crystal & case & functional & remark & ⁶⁷Zn quadrupole coupling constant (C_Q) [MHz] \\
\hline
a-InZnO (In:Zn = 1:3) & Zn atom (bonded to 4 O; 2.42 Å from the defect) at interstitial H (charge +1; as a hydroxyl; nearest metals Zn at 2.3 Å, Zn at 2.4 Å, Zn at 2.4 Å, Zn at 2.6 Å and Zn at 2.6 Å) & LAK on r2SCAN geometries & such values missed their lab check; a learned potential made the glass; the sign means little, as η is near 1 & 15.6 \\
InGaZnO4 in the amorphous phase & Zn atom (bonded to 4 O; 2.70 Å from the defect) at interstitial H (charge -1; as H on metal; nearest metals Zn at 1.7 Å, In at 1.9 Å, Zn at 2.7 Å, In at 2.9 Å and Ga at 3.3 Å) & HSE06 on r2SCAN geometries & such values missed their lab check; a learned potential made the glass; usually not the lowest form at this charge; includes a lasting rearrangement of the glass & -16.1 \\